Calculated properties

[Cu(C6H5O)(H2O)](aq), linear, singlet, ligand bound by 1 phenolic O; ligand, in any protonation state: phenolate
functional: ωB97M-V/SMD//B3LYP-D4 with no outer waters
highest occupied molecular orbital (HOMO) energy: -7.843 eV
LUMO level (possibly a diffuse orbital): 0.609 eV
ΔG_solv (implicit solvent): -95.3 kJ mol⁻¹
total dipole moment: 10.89 D

monoanion [AsO(C2H4NO2)2(OH)2]⁻ in water solution, trigonal bipyramidal, singlet, ligand bound by 2 amine N; ligand, in any protonation state: glycinate
functional: ωB97M-V/SMD//B3LYP-D4 with no outer waters
highest occupied molecular orbital (HOMO) energy: -10.004 eV
LUMO level (possibly a diffuse orbital): 0.735 eV
ΔG_solv (implicit solvent): -337.8 kJ mol⁻¹
total dipole moment (COM origin): 6.62 D

aqueous [Cr(C3H4N2)2(H2O)4]³⁺, octahedral, quartet, ligand bound by 2 ring N, protonated at ring N ×2; ligand, in any protonation state: imidazole
functional: ωB97M-V/SMD//B3LYP-D4 with no outer waters
highest occupied molecular orbital (HOMO) energy: -9.550 eV
LUMO level (possibly a diffuse orbital): -0.168 eV
ΔG_solv (implicit solvent): -1649.2 kJ mol⁻¹
total dipole moment (COM origin): 9.07 D

[GeCl(OH)(H2O)2](aq), seesaw, singlet
functional: ωB97M-V/SMD//B3LYP-D4 with no outer waters
highest occupied molecular orbital (HOMO) energy: -9.023 eV
LUMO level (possibly a diffuse orbital): 0.881 eV
ΔG_solv (implicit solvent): -95.3 kJ mol⁻¹
total dipole moment: 7.85 D

aqueous species Ca(HSO4)(H2O)7⁺, square antiprismatic, singlet, ligand bound by 1 sulfuryl O, protonated at sulfuryl O; ligand, in any protonation state: sulfate
functional: ωB97M-V/SMD//B3LYP-D4 with no outer waters
highest occupied molecular orbital (HOMO) energy: -10.555 eV
LUMO level (possibly a diffuse orbital): 0.342 eV
ΔG_solv (implicit solvent): -498.0 kJ mol⁻¹
total dipole moment (COM origin): 29.20 D

aqueous species In(C5H7O2)2(H2O)2⁺, octahedral, singlet, ligand bound by 4 carbonyl O; ligand, in any protonation state: acetylacetonate
functional: ωB97M-V/SMD//B3LYP-D4 with no outer waters
highest occupied molecular orbital (HOMO) energy: -9.130 eV
LUMO level (possibly a diffuse orbital): 0.268 eV
ΔG_solv (implicit solvent): -271.6 kJ mol⁻¹
total dipole moment (COM origin): 8.70 D

aqueous species Cr(C2H3O2)(OH)(H2O)4⁺, octahedral, quartet, ligand bound by 1 carboxyl O; ligand, in any protonation state: acetate
functional: ωB97M-V/SMD//B3LYP-D4 with no outer waters
highest occupied molecular orbital (HOMO) energy: -10.100 eV
LUMO level (possibly a diffuse orbital): 0.480 eV
ΔG_solv (implicit solvent): -338.0 kJ mol⁻¹
total dipole moment (COM origin): 10.02 D

aqueous [Ba(C3H3O4)(H2O)8]⁺, capped square antiprismatic, singlet, ligand bound by 1 carboxyl O, protonated at carboxyl O; ligand, in any protonation state: malonate
functional: ωB97M-V/SMD//B3LYP-D4 with no outer waters
highest occupied molecular orbital (HOMO) energy: -10.139 eV
LUMO level (possibly a diffuse orbital): 0.279 eV
ΔG_solv (implicit solvent): -395.6 kJ mol⁻¹
total dipole moment (COM origin): 20.59 D